Calculated properties

- interstitially dissolved F at the (103)[010] symmetric tilt boundary in C11b WSi2, Γ = 1/1.00 atoms/nm²: DFT (PBEsol) (remark: not checked against measurements) segregation energy from an interstitial site in bulk WSi2 (negative if bound) (most stable site) -1.72 eV
- N interstitial at the coincidence interface between tetragonal WSi2(110) and Ta-terminated TaN(0001) (WC structure), one impurity atom per 0.71 nm², near-coincidence match of 4:9 surface cells, in-plane rotation 0.2°, misfit accommodated by straining TaN 3.1% and 2.3%: DFT (PBEsol) (remark: not checked against measurements; an idealized interface, with no sites tried inside the TaN) segregation energy from an interstitial site in bulk WSi2 (negative if bound) (most stable site) -4.20 eV